* TlSeS(111) surface (C2): r²SCAN+rVV10 surface energy σ 0.31 J/m2
* Sr$_3$Ta$_2$O$_7$ (I4/mmm): DFT-r2SCAN volume 13.9 Å³ per atom
* Fe$_8$Ge (I4/mmm): PBEsol+DMFT at 600 K with a fixed double counting percentage of magnetic-ion-derived states at the poorer edge of the DMFT gap E$_g$, reported as 0 if E$_g$ is zero or set by a wide band 0.00 %, DMFT average long-lived local moment per Fe atom 1.69 μB
* Ho$_2$CTe(10$\bar{1}$4) surface (R$\bar{3}$m): r²SCAN+rVV10 surface energy σ 0.82 J/m2